Calculated properties

According to LDA, neutral interstitial H (H_i) in tetragonal Fe2TlS2 (I4/mmm) (25-atom supercell, elemental reference states) (remark: doubtful: it includes the strain energy of another functional's geometry) has a formation energy of 0.62 eV.
According to PBEsol, a substitutional Ir impurity at the Ta site (Ir_Ta) in cubic barium aluminum tantalate (Ba2AlTaO6) (Fm-3m) (1-in-4 replacement) (remark: doubtful: differences from other cells or methods may come from unequal k-meshes, smearings or other settings) has a maximum spin magnetic moment on a single atom of 0.843 μ_B.